few-layer WSe2 (N = 6) with AbA BcB AbA CaC AbA BcB stacking, sites lettered from the bottom, anions in capitals by rev-vdW-DF2 (remark: not checked against measurements) => lattice constant a (taken from the isolated layer and kept fixed) 3.299 angstrom, out-of-plane potential difference (top minus bottom, in vacuum) -53.6 mV, P_2D (out of plane, positive upward) -0.475 pC/m
α-In2Se3-structured Ga2Te3 bilayer, back to back with the fourfold sides outermost, AbBcA BaCcB → AbBcA CbAaC sliding, sites lettered from the bottom, anions in capitals by optB86b-vdW (remark: not checked against measurements; a layer's own planes slip at some shifts, so it may keep its form only by symmetry) => lattice constant a (taken from the isolated layer and kept fixed) 4.109 angstrom
a parallel bilayer of Bi2Se3 sliding from AbCaB CaBcA to AbCaB AbCaB stacking, sites lettered from the bottom, anions in capitals by LDA (remark: not checked against measurements) => lattice constant a (taken from the isolated layer and kept fixed) 4.077 angstrom, sliding barrier (out of AbCaB CaBcA stacking) 72.52 meV per unit cell, sliding barrier per area (out of AbCaB CaBcA stacking) 5.038 meV/Å², sliding barrier (out of AbCaB AbCaB stacking) 8.00 meV per unit cell, peak interlayer shear stress (out of AbCaB CaBcA stacking) 937 MPa
PtSSe(S-Pt-Se)/PtS2 on sliding AbC AcB → AbC BaC, PtSSe on top and its atoms listed from the bottom, sites lettered from the bottom, anions in capitals, strained to a common lattice by optB86b-vdW (remark: not checked against measurements) => lattice constant a 3.582 angstrom, Δ(V_vac,top − V_vac,bottom) -203.0 mV, switchable 2D polarisation (half the magnitude of the change in vertical dipole per unit area) 0.899 pC/m
6-layer AbACaCAbABcBCaCAbA MoS2, sites lettered from the bottom, anions in capitals by rev-vdW-DF2 (remark: not checked against measurements) => lattice constant a (taken from the isolated layer and kept fixed) 3.163 angstrom, out-of-plane potential difference (top minus bottom, in vacuum) -190.1 mV, P_2D (out of plane, positive upward) -1.683 pC/m
bilayer of GaSe-type Ga2SSe (Se-Ga-Ga-S from the bottom) on SnS2 sliding from AbC AbbA to AbC BccB stacking, sites lettered from the bottom, anions in capitals, strained to a common lattice by optB86b-vdW (remark: not checked against measurements) => lattice constant a 3.677 angstrom, Δ(V_vac,top − V_vac,bottom) 4.5 mV, switchable 2D polarisation (half the magnitude of the change in vertical dipole per unit area) 0.020 pC/m
bilayer of GaSe-type Ga2SSe (S-Ga-Ga-Se from the bottom) on PtSe2 sliding from AbC AccA to AbC BaaB stacking, sites lettered from the bottom, anions in capitals, strained to a common lattice by LDA (remark: not checked against measurements) => lattice constant a 3.648 angstrom, Δ(V_vac,top − V_vac,bottom) -129.7 mV, switchable 2D polarisation (half the magnitude of the change in vertical dipole per unit area) 0.574 pC/m, interlayer sliding barrier for sliding away from AbC BaaB stacking 22.76 meV per unit cell, sliding barrier per area (out of AbC BaaB stacking) 1.975 meV/Å², energy barrier to sliding out of AbC AccA stacking 18.44 meV per unit cell
ZrSSe(S-Zr-Se)/PtSe2 on sliding AbC AcB → AbC BaC, ZrSSe on top and its atoms listed from the bottom, sites lettered from the bottom, anions in capitals, strained to a common lattice by rev-vdW-DF2 (remark: not checked against measurements) => lattice constant a 3.713 angstrom, Δ(V_vac,top − V_vac,bottom) -110.0 mV, switchable 2D polarisation (half the magnitude of the change in vertical dipole per unit area) 0.487 pC/m
CuInP2Se6 monolayer isostructural with monolayer CuInP2S6, at +4% biaxial strain, relaxed from a polar start, dipole pointing up by LDA (remark: not checked against measurements) => lattice constant a 6.555 angstrom, distance between the top and bottom atomic planes 3.40 angstrom, P_2D (out of plane, positive upward) 2.79 pC/m, voltage of the top-side vacuum with respect to the bottom-side vacuum 0.316 V, average in-plane 2D stress (tensile positive) 2.75 N/m
ZrSSe/HfSe2 heterobilayer (ZrSSe on top, ordered S-Zr-Se from the bottom) under interlayer sliding from AbC AbC to AbC BcA stacking, sites lettered from the bottom, anions in capitals, strained to a common lattice by rev-vdW-DF2 (remark: not checked against measurements) => lattice constant a 3.723 angstrom, Δ(V_vac,top − V_vac,bottom) -45.1 mV, switchable 2D polarisation (half the magnitude of the change in vertical dipole per unit area) 0.200 pC/m
an antiparallel bilayer of GaSe-type InS on SnSe2 sliding from AbC AccA to AbC BaaB stacking, sites lettered from the bottom, anions in capitals, strained to a common lattice by rev-vdW-DF2 (remark: not checked against measurements) => lattice constant a 3.859 angstrom, Δ(V_vac,top − V_vac,bottom) -52.5 mV, switchable 2D polarisation (half the magnitude of the change in vertical dipole per unit area) 0.233 pC/m
SnSSe(Se-Sn-S)/HfSe2 on sliding AbC AcB → AbC BaC, SnSSe on top and its atoms listed from the bottom, sites lettered from the bottom, anions in capitals, strained to a common lattice by rev-vdW-DF2 (remark: not checked against measurements) => lattice constant a 3.746 angstrom, Δ(V_vac,top − V_vac,bottom) -111.8 mV, switchable 2D polarisation (half the magnitude of the change in vertical dipole per unit area) 0.495 pC/m
1L MgBr2 sliding on 1L SnSe2 in parallel orientation from AbC-AbC to AbC-BcA stacking, sites lettered from the bottom, anions in capitals, strained to a common lattice by LDA (remark: not checked against measurements) => lattice constant a 3.765 angstrom, Δ(V_vac,top − V_vac,bottom) -34.9 mV, switchable 2D polarisation (half the magnitude of the change in vertical dipole per unit area) 0.155 pC/m, interlayer sliding barrier out of the AbC AbC stacking 15.15 meV per unit cell, ΔE_b/A for sliding out of AbC AbC stacking 1.234 meV Å⁻², barrier to interlayer sliding from the AbC BcA stacking order 8.85 meV per unit cell
a 5-layer stack of MoSe2 in AbA BcB AbA CaC AbA stacking, sites lettered from the bottom, anions in capitals by LDA (remark: not checked against measurements) => lattice constant a (taken from the isolated layer and kept fixed) 3.244 angstrom, out-of-plane potential difference (top minus bottom, in vacuum) -1.9 mV, P_2D (out of plane, positive upward) -0.017 pC/m
pair of identically oriented GaSe monolayers undergoing interlayer slip from AbbA BccB to AbbA CaaC stacking, at +2% biaxial strain, sites lettered from the bottom, anions in capitals by optB86b-vdW (remark: not checked against measurements) => lattice const. (fixed to the 1L value at this strain) 3.849 angstrom, Δ(V_vac,top − V_vac,bottom) 42.6 mV, switchable 2D polarisation (half the magnitude of the change in vertical dipole per unit area) 0.188 pC/m, monolayer 2D elastic constant C11 63.7 N/m, monolayer 2D elastic constant C12 12.2 N/m
bilayer of MoSiGeN4 (N-Si-N-Mo-N-Ge-N from the bottom) on WSi2N4 sliding from AbBcBbA BaAcAaB to AbBcBbA CbBaBbC stacking, sites lettered from the bottom, anions in capitals, strained to a common lattice by optB86b-vdW (remark: not checked against measurements) => lattice constant a 2.930 angstrom, Δ(V_vac,top − V_vac,bottom) 0.1 mV, switchable 2D polarisation (half the magnitude of the change in vertical dipole per unit area) 0.000 pC/m, peak interlayer shear stress (out of AbBcBbA BaAcAaB stacking) 1204 MPa
HfSSe(S-Hf-Se)/HfS2 on sliding AbC AcB → AbC BaC, HfSSe on top and its atoms listed from the bottom, sites lettered from the bottom, anions in capitals, strained to a common lattice by rev-vdW-DF2 (remark: not checked against measurements) => lattice constant a 3.645 angstrom, Δ(V_vac,top − V_vac,bottom) -73.7 mV, switchable 2D polarisation (half the magnitude of the change in vertical dipole per unit area) 0.326 pC/m
a CuInP2S6-type monolayer of CuAlP2S6, relaxed from a polar start, dipole pointing up by r2SCAN (remark: not checked against measurements; another form is lower than the polar one) => lattice constant a 5.969 angstrom, distance between the top and bottom atomic planes 3.21 angstrom, P_2D (out of plane, positive upward) 5.87 pC/m, voltage of the top-side vacuum with respect to the bottom-side vacuum 0.663 V
antiparallel bilayer CdI2 sliding from AbC AcB to AbC BaC stacking, sites lettered from the bottom, anions in capitals by LDA (remark: not checked against measurements) => lattice constant a (taken from the isolated layer and kept fixed) 4.147 angstrom, Δ(V_vac,top − V_vac,bottom) -18.7 mV, switchable 2D polarisation (half the magnitude of the change in vertical dipole per unit area) 0.083 pC/m, E_barrier for interlayer sliding 17.76 meV per unit cell, areal sliding energy barrier 1.193 meV Å⁻², peak interlayer shear stress τ_max 256 MPa
bilayer of BiTeI (Te-Bi-I from the bottom) sliding from AbC AcB to AbC BaC stacking, sites lettered from the bottom, anions in capitals by LDA (remark: not checked against measurements) => lattice constant a (taken from the isolated layer and kept fixed) 4.281 angstrom, Δ(V_vac,top − V_vac,bottom) -61.1 mV, switchable 2D polarisation (half the magnitude of the change in vertical dipole per unit area) 0.271 pC/m, energy barrier for layer sliding, leaving AbC BaC stacking 27.08 meV per unit cell, interlayer sliding barrier per area (AbC BaC start) 1.706 meV Å⁻², energy barrier for layer sliding, leaving AbC AcB stacking 22.05 meV per unit cell
a bilayer of HfSSe (Se-Hf-S from the bottom) on HfSSe (S-Hf-Se from the bottom) sliding from AbC AcB to AbC BaC stacking, sites lettered from the bottom, anions in capitals by optB86b-vdW (remark: not checked against measurements) => lattice constant a (taken from the isolated layer and kept fixed) 3.669 angstrom, Δ(V_vac,top − V_vac,bottom) -165.9 mV, switchable 2D polarisation (half the magnitude of the change in vertical dipole per unit area) 0.734 pC/m, monolayer 2D elastic constant C11 78.3 N/m, monolayer 2D elastic constant C12 15.2 N/m
bilayer of H-MoSeTe (Se-Mo-Te from the bottom) on H-MoSeTe (Te-Mo-Se from the bottom) sliding from AbA BcB to AbA CaC stacking, sites lettered from the bottom, anions in capitals by LDA (remark: not checked against measurements) => lattice constant a (taken from the isolated layer and kept fixed) 3.355 angstrom, Δ(V_vac,top − V_vac,bottom) 192.9 mV, switchable 2D polarisation (half the magnitude of the change in vertical dipole per unit area) 0.854 pC/m, E_barrier for interlayer sliding 24.76 meV per unit cell, areal sliding energy barrier 2.540 meV Å⁻², peak interlayer shear stress τ_max 672 MPa
HfSSe(Se-Hf-S)/HfSe2 on sliding AbC AcB → AbC BaC, HfSSe on top and its atoms listed from the bottom, sites lettered from the bottom, anions in capitals, strained to a common lattice by r2SCAN+rVV10 (remark: not checked against measurements) => lattice constant a 3.716 angstrom, biaxial strain in the HfSe2 layer -0.85 %, biaxial lattice strain of the HfSSe layer (Se-Hf-S upward from the bottom) 0.81 %, unsigned potential step across a free-standing HfSSe layer on this lattice 0.069 V, Δ(V_vac,top − V_vac,bottom) -127.0 mV, switchable 2D polarisation (half the magnitude of the change in vertical dipole per unit area) 0.562 pC/m
bilayer of BiTeCl (Te-Bi-Cl from the bottom) sliding from AbC AbC to AbC BcA stacking, sites lettered from the bottom, anions in capitals by LDA (remark: not checked against measurements) => lattice constant a (taken from the isolated layer and kept fixed) 4.183 angstrom, Δ(V_vac,top − V_vac,bottom) 81.0 mV, switchable 2D polarisation (half the magnitude of the change in vertical dipole per unit area) 0.358 pC/m, interlayer sliding barrier out of the AbC AbC stacking 25.23 meV per unit cell, ΔE_b/A for sliding out of AbC AbC stacking 1.665 meV Å⁻², barrier to interlayer sliding from the AbC BcA stacking order 18.94 meV per unit cell
bilayer of GaSe-type GaInTe2 (Te-Ga-In-Te from the bottom) on GaSe-type GaInTe2 (Te-In-Ga-Te from the bottom) sliding from AbbA BaaB to AbbA CbbC stacking, sites lettered from the bottom, anions in capitals by rev-vdW-DF2 (remark: not checked against measurements) => lattice constant a (taken from the isolated layer and kept fixed) 4.205 angstrom